Calculated properties

According to DD-PBE0, hydrogen interstitial (H_i) in a-In-Ga-Mg-O with In:Ga:Mg = 1:1:1 (sample #5 (154 atoms), Fermi level at the CBM, relative to ½H2) (remark: a learned potential made the glass; not checked against measurements) has a formation energy at the most stable site (charge +1) of -0.72 eV, a formation energy at the most stable site (charge -1, counting only the hydride at -1) of -0.04 eV and a formation energy at the most stable site (charge -1, as a hydroxyl beside two trapped electrons) of -0.69 eV.

At the r2SCAN meta-GGA level, hydrogen interstitial (H_i) in a-In-Ga-Sn-O with In:Ga:Sn = 4:1:1 (sample #6 (155 atoms), Fermi level at the CBM, relative to ½H2) (remark: a learned potential made the glass; not checked against measurements) shows a formation energy at the most stable site (charge +1) of -1.75 eV and a formation energy at the most stable site (charge -1, counting only the hydride at -1) of 1.21 eV.

At the HISS level, vacant O site in low-density amorphous InGaZnO4 (mass density 5.53 g/cm³) (sample #5 (168 atoms), Fermi level at the CBM, relative to ½O2) (remark: a learned potential made the glass; not checked against measurements; corrected for the glass's own relaxation) shows a formation energy at the most stable site (charge +2) of 3.15 eV.

At the r2SCAN meta-GGA level, hydrogen interstitial (H_i) in a-In-Al-Zn-O with In:Al:Zn = 3:1:2 (sample #2 (154 atoms), Fermi level at the CBM, relative to ½H2) (remark: a learned potential made the glass; not checked against measurements; includes a lasting rearrangement of the glass) shows a formation energy at the most stable site (charge -1, as a hydroxyl beside two trapped electrons) of -0.08 eV.

According to DD-PBE0, H at an interstitial site in amorphous In-Si oxide (In:Si = 14:1 at. ratio) (sample #1 (152 atoms), Fermi level at the CBM, relative to ½H2) (remark: a learned potential made the glass; not checked against measurements) has a formation energy at the most stable site (charge +1) of -1.14 eV, a formation energy at the most stable site (charge -1, counting only the hydride at -1) of 0.66 eV and a formation energy at the most stable site (charge -1, as a hydroxyl beside two trapped electrons) of 0.94 eV.

According to DD-PBE0, V_O in a-Ga-Zn-O (Ga:Zn = 1:5) (sample #6 (150 atoms), Fermi level at the CBM, relative to ½O2) (remark: a learned potential made the glass; not checked against measurements) has a formation energy at the most stable site (charge +2) of 3.20 eV.

At the HSE06 (relaxed in HSE06) level, interstitial H in amorphous In-W-Zn oxide (In:W:Zn = 3:1:2) (155-atom sample no. 6, Fermi level at the conduction band minimum, against ½H2) (remark: a learned potential made the glass; not checked against measurements) shows a formation energy at the most stable site (charge -1, counting only the hydride at -1) of -0.32 eV.

At the HSE06 hybrid DFT level, interstitial H in amorphous In-W oxide (In:W = 5:1) (165-atom sample no. 4, Fermi level at the conduction band minimum, against ½H2) (remark: a learned potential made the glass; not checked against measurements) shows a formation energy at the most stable site (charge +1) of -1.01 eV and a formation energy at the most stable site (charge -1, counting only the hydride at -1) of 0.51 eV.

At the HSE06 hybrid DFT level, V_O in amorphous In-Ga-Zn-O (In:Ga:Zn = 3:2:1 at. ratio) (sample #6 (174 atoms), Fermi level at the CBM, relative to ½O2) (remark: a learned potential made the glass; not checked against measurements) shows a formation energy at the most stable site (charge +2) of 1.59 eV.

According to DD-PBE0, H at an interstitial site in amorphous In-Si oxide (In:Si = 5:1 at. ratio) (sample #6 (155 atoms), Fermi level at the CBM, relative to ½H2) (remark: a learned potential made the glass; not checked against measurements) has a formation energy at the most stable site (charge +1) of -1.17 eV and a formation energy at the most stable site (charge -1, counting only the hydride at -1) of 0.29 eV.

According to HSE06 hybrid DFT, H at an interstitial site in amorphous In-Hf oxide (In:Hf = 5:1 at. ratio) (sample #4 (155 atoms), Fermi level at the CBM, relative to ½H2) (remark: a learned potential made the glass; not checked against measurements; includes a lasting rearrangement of the glass) has a formation energy at the most stable site (charge -1, as a hydroxyl beside two trapped electrons) of -0.79 eV.

At the DD-PBE0 level, H at an interstitial site in amorphous In-Sn oxide (In:Sn = 5:1 at. ratio) (sample #4 (155 atoms), Fermi level at the CBM, relative to ½H2) (remark: a learned potential made the glass; not checked against measurements) shows a formation energy at the most stable site (charge +1) of -1.62 eV and a formation energy at the most stable site (charge -1, counting only the hydride at -1) of 0.50 eV.

According to HSE06 (relaxed in HSE06), interstitial H in amorphous In-Mg oxide (In:Mg = 5:1) (mean over samples, Fermi level at the conduction band minimum, against ½H2) (remark: a learned potential made the glass; not checked against measurements) has a formation energy at the most stable site (charge +1) of -1.42 eV and a formation energy at the most stable site (charge -1, counting only the hydride at -1) of 1.07 eV.